Calculated properties

According to DFT-PBE, orthorhombic Fe2SiP (Pmc21, #26) (spin polarization neglected) has a density of states within about 0.2 eV of the Fermi level of 0.741 states/eV per atom and an energy relative to the ferromagnetic start of 3.15 meV per Fe atom.

At the DFT-PBEsol level, Lu2NiSiS6 (P4/mmm) (on the lattice of La2NiSiS6) shows a density of states within about 0.2 eV of the Fermi level of 0.400 states/eV per atom.

According to AM05, tetragonal Hg5STe4 (I4/mmm, #139) (at the lattice parameters of Pb5STe4) has a density of states within about 0.2 eV of the Fermi level of 0.644 states/eV per atom.

At the vdW-DF-cx level, rhombohedral GaCuLi2As2 (R3m, #160) (external pressure of 10 GPa) shows a density of states within about 0.2 eV of the Fermi level of 0.063 states/eV per atom.

At the DFT-PBE level, Sr2NbSnO6 (P4/mmm) (at 2 GPa) shows a density of states within about 0.2 eV of the Fermi level of 0.325 states/eV per atom.

According to DFT (r2SCAN), hexagonal VSi2 (P6422, #181) (at the lattice parameters of NbSi2) has a density of states within about 0.2 eV of the Fermi level of 0.566 states/eV per atom.

At the BLYP level, FeCo3PtNi3 (P4mm) (+1% uniaxial strain along [001]) shows a density of states within about 0.2 eV of the Fermi level of 1.040 states/eV per atom, a spin polarisation near the Fermi level of -65.93 % and a largest spin moment on one atom of 2.734 μB.

At the r²SCAN+D3(BJ) level, Al (Fm-3m) shows a density of states within about 0.2 eV of the Fermi level of 0.341 states/eV per atom, a mean Fermi velocity of 15.43 10⁵ m/s, a shear modulus (Hill average) of 49.58 GPa, a Young's modulus (Hill average) of 127.2 GPa, an elastic constant C11 of 154.2 GPa and an elastic constant C12 of 69.16 GPa. When it is measured, the shear modulus is 26 GPa (bulk), the Young's modulus is 70 GPa (thin rod), the C11 is 108.2 GPa (fcc, single crystal, 298 K) and the C12 is 62.6 GPa (single crystal, 293 K, ultrasonic).